Calculated properties

Al8 Dy1 Fe4 in I4/mmm, (110)-oriented surface, terminated by half a layer of Fe, with 2 Al beneath
functional: r2SCAN
half the trace of the surface stress tensor (tensile positive): 0.7 N/m

La2 Ru1 in C2/m
functional: r2SCAN+rVV10
bulk interlayer spacing: 6.73 angstrom
minimum interlayer atom–atom distance: 4.07 angstrom

ZnTe (zinc telluride) in F4̄3m, pair made of a chlorine substitutional on tellurium and an aluminum substitutional on zinc
functional: r2SCAN
remark: Al_Zn–Cl_Te(-2) can rearrange into a lower defect; the host may rearrange around Al_Zn–Cl_Te(-2); Al_Zn–Cl_Te can rearrange into a lower defect
metastable (-/2-) CTL above the VBM: 1.58 eV

Mo₅SiB₂ (molybdenum borosilicide) in I4/mcm, (110)-oriented surface, terminated by 2 Mo, with Mo₂Si₂ beneath
functional: r2SCAN
work function φ: 4.46 eV

BN (boron nitride) in P6₃/mmc, Snᵢ diffusion, hexagonal, 2+ charge state
functional: HSE06
E_m in the (0 0 1) plane: 0.38 eV

monoclinic lithium nitridoborate, silicon substitutional on boron
functional: r2SCAN with HSE06 band edges
zero-phonon transition energy for hole capture by the q = -1 defect: 2.67 eV
relaxation energy for hole capture in charge state -1: 0.80 eV
mean phonon energy ħω for hole capture at q = -1: 81 meV
classical barrier ΔE_b for non-radiative hole capture in the -1 charge state: 1.10 eV
emission maximum assuming radiative hole capture by a center of charge -1: 1.88 eV
FWHM at 300 K of the luminescence from hole capture by a centre of charge -1: 0.63 eV

shandite Co₃Sn₂S₂, (0001)-oriented surface, S-terminated, with Co₃Sn beneath
functional: r2SCAN
work function φ: 5.35 eV

Ga1 N1 O2 Zn2 in Cmc2₁, self-trapped hole
functional: r2SCAN
self-trapping energy: 0.08 eV
level energy relative to the VBM (E − E_VBM): 0.45 eV
lattice deformation energy: 0.37 eV

cation-ordered wurtzite Zn₃WN₄, nitrogen-on-tungsten antisite, in equilibrium with the competing phases the host would decompose into
functional: r2SCAN with HSE06 band edges
defect formation energy of the +3 charge state for E_F at the valence band edge: 4.60 eV
defect formation energy of the +2 charge state for E_F at the valence band edge: 5.79 eV
defect formation energy of the +1 charge state for E_F at the valence band edge: 7.45 eV
defect formation energy of the 0 charge state for E_F at the valence band edge: 9.57 eV
defect formation energy of the -1 charge state for E_F at the valence band edge: 10.62 eV

ZrO2 in P42/nmc, interstitial Ru
functional: r2SCAN with HSE06 band edges
remark: further charges may be stable
ZPL energy for electron capture by the +3 charge state: 3.44 eV
structural relaxation energy after a defect of charge +3 captures an electron: 0.91 eV
mean phonon energy E_ph for capture of an electron by the +3 charge state: 67 meV
S (Huang–Rhys, lower bound) for e⁻ capture at q = +3: 13.6
classical barrier for nonradiative electron capture in the +3 charge state: 1.76 eV
E_em (radiative e⁻ capture, initial charge +3): 2.53 eV

pyrite-type stannic oxide, niobium substitutional on tin
functional: HSE06
(+/0) CTL above the VBM: 2.57 eV
(+/0) CTL below the CBM: 0.00 eV

B5 Lu3 O12 in Pmna, magnesium substitutional on lutetium, on the 8i (0.14, 0.0, 0.31) site
functional: DD-RSH-CAM
remark: further charges may be stable
(0/-) CTL above the VBM: 2.05 eV
(0/-) CTL below the CBM: 6.94 eV

Cd3 Hg1 Se4 in P4̄3m, fluorine substitutional on selenium, in the growth limit that most favours this defect
functional: r2SCAN+rVV10 with HSE06 band edges
E_form (E_F at midgap): 0.78 eV

Ba1 In2 Se4 in Fddd, selenium-on-indium antisite, lattice site 32h, frac. coords 0.09 0.3 0.25, in the growth limit where the defect forms most readily
functional: r2SCAN+rVV10 with HSE06 band edges
remark: further charges may be stable
defect formation energy of the -3 charge state for E_F at the valence band edge: 7.22 eV

Ag1 Ba1 Sb1 in P6₃/mmc, silver-on-barium antisite, in the growth limit that most favours this defect
functional: r2SCAN+rVV10 with HSE06 band edges
defect formation energy of the 0 charge state for E_F at the valence band edge: 1.08 eV
defect formation energy of the -1 charge state for E_F at the valence band edge: 1.09 eV
defect formation energy of the -2 charge state for E_F at the valence band edge: 1.98 eV
defect formation energy of the -3 charge state for E_F at the valence band edge: 2.89 eV

Cu2Sb-type MnAlGe in P4/nmm, (001) surface, ending in Al over Ge
functional: r2SCAN
surface formation energy: 1.27 J/m2